First-principles data

Crystal	Space group	Case	Functional	Remark	Result
intermediate of the gas-phase ligand exchange Ru(Me-amd)2(CO)2 + BCl3 → Ru(Me-amd)Cl(CO)2 + BCl2N(C(CH3)(NCH3))(CH3)	-	singlet, with both the old and the new bonds; Me-amd: N,N'-dimethylacetamidinate	ωB97M-V//ωB97X-D3(BJ)	not checked against measurements	enthalpy at 298 K relative to the separated reactants -140.1 kJ/mol
silicon dangling bond with two Si neighbors and one O neighbor, near the interface between Si(001) and HfSiO4	-	0.7 Å into the Si from interface 1, the upper (001) face of Si against HfSiO4, total charge -1, reaction: Si-H + H in a bond of the channel → bare Si + H2	HISS	one path at one site in one model; the bonds that change differ from those named; the reactants have a lower arrangement; the same calculation in HSE06 missed its lab check	forward barrier 1.11 eV; reaction energy (final less initial state) 0.77 eV
amorphous InGaZnO4	-	In atom (with a share of the trapped electrons; neighbours O at 2.17, 2.18, 2.23 and 2.28 Å; nearest metal In at 2.90 Å; 1.86 Å from the defect) at an O vacancy holding one H (charge -1; as H on metal; the missing O was bonded to 2 In and 1 Zn; nearest metals In at 1.8 Å, In at 1.9 Å, Zn at 2.2 Å, Ga at 2.8 Å and Ga at 3.0 Å)	LAK on r2SCAN geometries	such values missed their lab check, which had only other elements; a learned potential made the glass; the structure isn't a minimum in HSE06; it may ionize in a larger cell; metals trap two of the electrons, and in HSE06 such forms are almost never as stable as charge +1	quadrupole coupling C_Q of ¹¹⁵In 310 MHz; field-gradient asymmetry η 0.53
gallium nitride	-	substitutional molybdenum on the gallium site (MoGa), charge +1, spin 1, about C3v symmetry, nucleus: Mo with 4 N at 1.97 to 2.02 Å, part of the defect and with the most spin	PBEsol on HSE06 geometries	transition-metal guests' couplings missed their lab check; the orbital term is left out, and may be large	isotropic ⁹⁵Mo hyperfine coupling a 46.5 MHz; axial ⁹⁵Mo hyperfine coupling b (A∥ = a + 2b) -4.22 MHz
silicon dangling bond with two Si neighbors and one O neighbor, near the interface between Si(001) and HfO2	-	0.6 Å into the Si from interface 2, the lower (001) face of Si against HfO2, total charge 0, reaction: Si• + H2O → Si-OH + H	HISS	one path at one site in one model; the released atom ends up bonded, not free; an end point may not be fully relaxed; not checked against measurements	energy of the final state relative to the neutral dangling bond alone and H2O in the gas -0.69 eV
amorphous-phase Al2O3 with a clean, unfunctionalized surface	-	etch step Cl2(g) → Cl (on 1 Al) + Cl (on 1 O), with the surface's Al-O formed (Cl2 breaking its Cl-Cl bond), simulation cell of 1.11 nm²	HSE06-D3(BJ)//r2SCAN+rVV10	not checked against measurements; one patch of a glass that a learned potential made	activation barrier (from the adsorbed state) 0.62 eV; transition-state energy (relative to the separated reactants) 0.08 eV; reverse barrier 0.34 eV
reaction AlH3(N(CH3)3)* → AlH2(N(CH3)3)* + H* on Al-terminated θ-CuAl2(001) precovered with 6.2 I per nm²	-	in-plane cell area 1.46 nm²	r2SCAN+rVV10//rev-vdW-DF2	the same calculation in rev-vdW-DF2 missed its lab check on clean surfaces' barriers; the layer rearranges into a higher form than its reference, and a lower one may exist	activation barrier from the adsorbed reactant 0.77 eV
Ga-Zn-O in the amorphous phase (Ga:Zn at. ratio 2:1)	-	Zn atom (bonded to 4 O; 3.03 Å from the defect) at an O vacancy (charge +2; the missing O was bonded to 3 Ga and 1 Zn; nearest metals Ga at 2.4 Å, Ga at 2.4 Å, Ga at 2.5 Å, Zn at 2.7 Å and Zn at 3.0 Å)	LAK on r2SCAN geometries	such values missed their lab check; a learned potential made the glass; includes a lasting rearrangement of the glass	quadrupole coupling C_Q of ⁶⁷Zn 20.0 MHz
hexagonal hafnium diboride	P6/mmm	added Zn atom, in a B site, the original B pushed off it	DFT (r2SCAN)	-	magnetic moment of Zn 0 μB; relaxation volume 22.8 Å³; shortest Zn-B distance 2.00 Å
SiClN(CH3)2 on Si-terminated HfSi(210) (b < c < a setting)	-	-	RPBE//rev-vdW-DF2	the same calculation in rev-vdW-DF2 missed its lab check	formation energy (against CH4(g), NH3(g), SiH4(g), HCl(g) and H2(g)) 0.81 eV
4H-SiC	P63mc	interstitial Co, 4H polytype, charge +1, 2 unpaired electrons, no free-carrier scattering, 1e20 defects/cm³	r2SCAN + T-matrix and Boltzmann transport	this method missed its lab check on dopants that give free carriers; the defect's scattering is probably a little low; leaves out scattering by the defect's spin or reorientation	mean phonon-defect scattering rate (2 THz) 0.41 ns⁻¹; mean phonon-defect scattering rate (3 THz) 3.0 ns⁻¹; mean phonon-defect scattering rate (4 THz) 22 ns⁻¹; mean phonon-defect scattering rate (6 THz) 210 ns⁻¹; mean phonon-defect scattering rate (8 THz) 80 ns⁻¹; mean phonon-defect scattering rate (12 THz) 110 ns⁻¹
cubic Y2O3	Ia-3	Zn on Y's site, charge +2, spin 3/2, on the Y site with 6 O at a mean 2.28 Å, about C3 symmetry, nucleus: Y with 6 O at 2.21 to 2.36 Å, 2.31 Å from the atom with the most spin, mean of 3 alike	hybrid DFT (HSE06)	a lower, rearranged state exists; the ground state is unsure; the isotropic part lacks core polarization	isotropic ⁸⁹Y hyperfine coupling a 2.32 MHz; axial ⁸⁹Y hyperfine coupling b (A∥ = a + 2b) -0.05 MHz
decomposition of adsorbed HCOOH to adsorbed HCO and adsorbed OH on Ru(10-15) with 8.9 preadsorbed O atoms per nm²	-	in-plane cell area 1.35 nm²	optB88-vdW//rev-vdW-DF2	not checked against measurements; the layer rearranges into a higher form than its reference, and a lower one may exist; the search may have missed a lower arrangement of the layer	reaction energy (each species adsorbed separately) 0.24 eV
aluminum nitride	-	substitutional iron on the aluminum site (FeAl), charge +1, spin 2, about C3v symmetry, nucleus: Fe with 4 N at 1.89 to 1.91 Å, part of the defect and with the most spin	r2SCAN on HSE06 geometries	transition-metal guests' couplings missed their lab check; the orbital term is left out, and may be large	isotropic ⁵⁷Fe hyperfine coupling a -9.81 MHz; axial ⁵⁷Fe hyperfine coupling b (A∥ = a + 2b) -3.19 MHz
MoCl5-adsorbed hydroxylated bixbyite In2O3 (111) surface, 3.4 bridging OH groups/nm²	-	0.56 intact molecules per nm²	r2SCAN+rVV10	not checked against measurements; partly dissociated, with a bond stretched by over 18%; at best metastable, as a reacted form is lower in r2SCAN+rVV10; a bond of the surface opens	adsorption energy (negative if bound) -3.70 eV
the reaction MoCp(CO)2(NO)* + O* → MoCp(CO)(NO)* + CO2* on Mo(111)	-	-	harmonic transition-state theory on RPBE//rev-vdW-DF2	a much lower path may exist; the path's real top is probably higher; only an estimate, as no saddle converged	log10 of the backward rate constant in s⁻¹ (300 °C, per site at unit coverages) -13.6
silicon	-	complex of gold at a substitutional site and bismuth at a substitutional site (AuSi–BiSi), charge -1, spin 1/2, about C1 symmetry, nucleus: Si with 3 Si at 2.32 Å and 1 Au at 2.35 Å, 4.13 Å from the atom with the most spin	DD-PBE0 on HSE06 geometries	rough, as it's sensitive to the k-mesh; the isotropic part lacks core polarization	isotropic ²⁹Si hyperfine coupling a 17.7 MHz; axial ²⁹Si hyperfine coupling b (A∥ = a + 2b) 0.45 MHz
m-hafnium oxide	-	complex of substitutional lanthanum on the hafnium site and substitutional sulfur on the oxygen site (LaHf–SO), charge +1, on the O site with 3 Hf at 2.04 to 2.14 Å, atom: O with 2 Hf at 1.98 to 2.12 Å and 1 La at 2.24 Å, 2.2 Å from the defect	PBEsol ΔSCF on r2SCAN geometries	such values missed their lab check	core-level O 1s binding-energy shift (relative to the same site in the perfect crystal) -0.20 eV; core-level O 1s binding-energy shift (relative to the mean over O's sites in the perfect crystal) -0.43 eV
In-Zn-O in the amorphous phase (In:Zn at. ratio 2:1)	-	O atom (bonded to 3 In and 1 Zn; 3.77 Å from the defect) at an O vacancy holding one H (charge -1; as H on metal; the missing O was bonded to 2 In and 1 Zn; nearest metals In at 1.4 Å, In at 2.0 Å, Zn at 3.1 Å, Zn at 3.2 Å and In at 3.7 Å)	HSE06 on r2SCAN geometries	such values missed their lab check; a learned potential made the glass; metals trap two of the electrons, and in HSE06 such forms are almost never as stable as charge +1; includes a lasting rearrangement of the glass; the sign means little, as η is near 1	quadrupole coupling C_Q of ¹⁷O 3.43 MHz
amorphous SiO2 with an OH coverage of 4.1 nm⁻²	-	etch step (*O)3Si(OH) + HF(g) → (*O)2SiF(OH) + *OH (HF breaking the Si-O back bond, with a neighbouring group of the surface as the proton's relay), one Si at the site coordinated before the step to O at 1.60, 1.63, 1.64 and 1.64 Å, 1.45 nm² simulation cell	HSE06-D3(BJ)//r2SCAN+rVV10	r2SCAN+rVV10 missed its lab check on barriers; a higher saddle may lie on the way; a lower path may exist; one patch of a glass that a learned potential made; one site of one small amorphous model; the saddle covers only a later part of the step; the saddle covers only part of the step; the surface is metastable, as it has a lower form	reverse barrier 1.67 eV
dissociation of adsorbed ZrF2 into ZrF* and F* on Al-terminated ZrAl3(110) (D0₂₃ structure)	-	-	r2SCAN+rVV10//rev-vdW-DF2	this method puts whole depositions too far uphill	reaction energy (each species adsorbed separately) 0.18 eV
[PtBr(H2O)3]⁺ in aqueous solution	-	singlet square-planar complex	B3LYP-D4/C-PCM with 12 explicit outer waters	-	mean bond length from Pt to Br 2.447 Å; mean bond length from Pt to water 2.063 Å; number of hydrogen bonds donated to the outer waters 5; number of hydrogen bonds accepted from the outer waters 4
third transition state in the aqueous cleavage of the Si-O bond of Si(CH3)(OH)2-OSiH3 (a cluster model of a low-k organosilicate) by water	-	2 further explicit waters, in pure water, associative path; at this point: Si-O breaks and 3 H transfers	B3LYP-D4/C-PCM	-	Si-O distance (bond to the leaving group) 1.842 Å; magnitude of the imaginary frequency 594 cm-1
gas-phase silylation Ni(dmap)2 + SiH2Cl2 → Ni(SiHCl2)(dmap) + Hdmap	-	Hdmap: 1-dimethylamino-2-propanol, dmap: 1-dimethylamino-2-propoxide	PW6B95-D3(BJ)//ωB97X-D3(BJ)	not checked against measurements; the saddle lies below the separated products; spin-contaminated; part of the path wasn't followed, so the barrier may be higher	activation enthalpy at 298 K (from separated reactants, singlet path) 67.1 kJ/mol